Task: estimate the BEEF-vdW against the same mixture result for Heusler BiPd2Y (compare: mixture).
Answer: E(compound) − E(competing-phase mixture) in BEEF-vdW 39 meV per atom